At the DFT-PBEsol level, the (11-20) surface of ordered NaCl0.5Br0.5 [R-3m] (10.4-Å-thick slab) shows an electron affinity χ of 2.24 eV. At the DFT-PBE level, delta-Ni2Al3 [P-3m1] shows a volume of 13.9 Å³ per atom.